Calculated properties

Compound, Space group, System, Functional, Remark, Result
Zr3Sb4, I4/mmm, "Hf substituting for Zr (14-fold site), 1 in 15", r2SCAN+SOC, -, DOS within ~0.4 eV of E_F 0.465 states/eV per atom
ScHf3N2, P-3m1, "neutral H interstitial, 36-atom cell", MS0, -, DOS within ~0.4 eV of E_F 0.641 states/eV per atom
SrPd3Cu2, P6/mmm, -, DFT-HSE06, -, DOS within ~0.4 eV of E_F 0.225 states/eV per atom
Ge6SiC, P1, "neutral carbon vacancy, 32-atom supercell", BEEF-vdW, -, DOS within ~0.4 eV of E_F 0.186 states/eV per atom
delafossite PdCoO2, -, "niobium substituting for cobalt, 14.3% Nb doping", WC, "doubtful: the average over energy may be far from the value at the Fermi level itself, and can even change the other way", DOS within ~0.4 eV of E_F 0.425 states/eV per atom
TaNi6Zn, P-6m2, -, DFT-HSE06, -, DOS within ~0.4 eV of E_F 0.343 states/eV per atom
CoNi5S8, I-4m2, "neutral interstitial sulfur, 28-atom supercell", DFT-HSE06, -, DOS within ~0.4 eV of E_F 0.359 states/eV per atom
TiNi2Cu, P4/mmm, "neutral nickel on the copper site, 32-atom supercell", DFT-r2SCAN, -, DOS within ~0.4 eV of E_F 0.447 states/eV per atom
Mg3ZrAu2, Pmc2_1, "neutral gold on the magnesium site (next to 5 Au, 4 Mg and 4 Zr), 24-atom supercell", HLE17, -, DOS within ~0.4 eV of E_F 0.515 states/eV per atom
PtPdIn, C2/m, -, HSE12, -, DOS within ~0.4 eV of E_F 0.234 states/eV per atom
Ta6Ga5, P6_3/mmc, -, r2SCAN+D3(BJ), -, DOS within ~0.4 eV of E_F 0.385 states/eV per atom
FeCoPt4Ni3, Cm, -, BEEF-vdW, -, DOS within ~0.4 eV of E_F 1.128 states/eV per atom; spin polarization near the Fermi level -45.64 %; highest spin magnetic moment among all atomic sites 2.988 μB
K2VBr6, Fm-3m, "neutral potassium vacancy, 36-atom supercell", mBEEF, -, DOS within ~0.4 eV of E_F 0.408 states/eV per atom; spin polarization near the Fermi level 82.84 %; total magnetization of the cell 3 μB; highest spin magnetic moment among all atomic sites 1.097 μB
Fe3Pt6MnNi2, C2/m, -, HSE12s, not the ground state, "DOS within ~0.4 eV of E_F 0.227 states/eV per atom; spin polarization near the Fermi level -18.65 %; highest spin magnetic moment among all atomic sites 4.469 μB; E_mix (ref. FePt2Ni and FePt2Mn, both P4/mmm) 9.676 meV atom⁻¹"
Pt3Si, C2/m, -, DFT-HSE06, -, DOS within ~0.4 eV of E_F 0.199 states/eV per atom
Sc3AsS2, P-3m1, "silicon substituting for arsenic, 1 of 4 replaced", DFT (LDA), -, DOS within ~0.4 eV of E_F 0.430 states/eV per atom
NiAs-type scandium monotelluride, -, "vanadium substituting for scandium, 1 of 24 replaced", DFT-PBEsol, -, DOS within ~0.4 eV of E_F 0.785 states/eV per atom; spin polarization near the Fermi level 2.60 %; total magnetization of the cell 2.439 μB; highest spin magnetic moment among all atomic sites 2.412 μB
TiTaMo4, Cmmm, "neutral molybdenum vacancy (site 2 of 2), 36-atom supercell", DFT-HSE06, -, DOS within ~0.4 eV of E_F 0.577 states/eV per atom
Y2Zn3Ge, Fmmm, -, r2SCAN+rVV10, -, DOS within ~0.4 eV of E_F 0.487 states/eV per atom
ordered Hf0.5Zr0.5Zn2, F-43m, "neutral zinc on the zirconium site, 24-atom supercell", HISS, -, DOS within ~0.4 eV of E_F 0.554 states/eV per atom
ScZnGe, P6_3/mmc, "arsenic substituting for germanium, 1 of 12 replaced", DFT-r2SCAN, -, DOS within ~0.4 eV of E_F 0.252 states/eV per atom
CoNiCu2, R3m, "neutral copper on the nickel site, 36-atom supercell", optB88-vdW, -, DOS within ~0.4 eV of E_F 0.868 states/eV per atom; spin polarization near the Fermi level -55.77 %; total magnetization of the cell 18.18 μB; highest spin magnetic moment among all atomic sites 1.564 μB
BaIr2O6, P-31m, "neutral oxygen vacancy, 27-atom supercell", DFT-r2SCAN, -, DOS within ~0.4 eV of E_F 0.508 states/eV per atom
La3YIn4, P4/mmm, -, OFR2, -, DOS within ~0.4 eV of E_F 0.690 states/eV per atom